bare amorphous HfO2, surface Hf atom (bonded to 5 O, and to Cl of the adsorbate; 1.9 Å below the adsorbate-free surface's top heavy atom) beside reacted HfCl4 (split into Cl3Hf (on Hf and O) and Cl (on Hf)), coverage 0.84 per nm² | r2SCAN+rVV10 (remark: one small patch, and a learned potential made the glass; other products may be lower) | min. Hf-O bond distance 1.99 Å | Hf-O bond length (max) 2.24 Å | interatomic distance of the Hf-Cl bond (substrate to adsorbate) 2.39 Å